DFT results

PET-OMat-S (machine-learned potential) run on tetragonal HfV2N in P4/nmm finished: volume = 13 Å³ per atom
vdW-DF3-opt1 run on tetragonal SrSb4O6Br2 in I4/mmm, +0.75% biaxial strain in the (001) plane finished: volume = 18 Å³ per atom
MACE-MPA-0 (machine-learned potential) run on tetragonal MnAgGa2 in P4/mmm finished: shear modulus (Hill average) = 19.22 GPa, Young's modulus (Hill average) = 53.55 GPa, elastic constant C11 = 157.4 GPa, elastic constant C12 = 41.52 GPa, elastic constant C13 = 63.94 GPa, elastic constant C33 = 105.0 GPa
DFT (r2SCAN) run on rhombohedral CdHg3S3Se in R3m finished: volume = 22 Å³ per atom
sX-LDA run on Al3AsS3 in Cm finished: calculated band gap = 1.9 eV
PBEsol+D3 run on monoclinic CsAuTeSe2 in C2/c finished: calculated smallest direct gap = 0.630 eV
DFT (r2SCAN) run on TiPtNi2Si4 in Pm, -3% uniaxial strain along [001], other dimensions held finished: mean distance to the nearest neighbour = 2.325 Å, shortest distance from Si to its first shell of neighbours = 2.250 Å, longest distance from Si to its first shell of neighbours = 2.629 Å
HSE06+D3 run on trigonal Al6TeSe2S3 in P3m1 finished: onset of strong absorption (10 per μm) = 3.421 eV, reflectance at 589 nm = 19.30 %, refractive index at 589 nm = 2.567, extinction coefficient at 589 nm = 0.000, refractive index at 193 nm = 2.427, extinction coefficient at 193 nm = 2.170